[r2SCAN] monoclinic Pt₇Ag₅ [#12], (001)-oriented surface, 6.9-Å-thick slab: work function = 5.41 eV